Within LAK on r2SCAN geometries, a Ga atom (bonded to 4 O; 3.11 Å from the defect) at interstitial H (charge +1; as a hydroxyl; nearest metals Ga at 2.5 Å, In at 2.7 Å, Zn at 2.8 Å, Ga at 3.1 Å and In at 3.1 Å) in amorphous In-Ga-Zn-O (In:Ga:Zn = 3:2:1) (remark: such values missed their lab check; a learned potential made the glass; includes a lasting rearrangement of the glass) is found to have a nuclear quadrupole coupling constant C_Q of ⁷¹Ga of 19.5 MHz.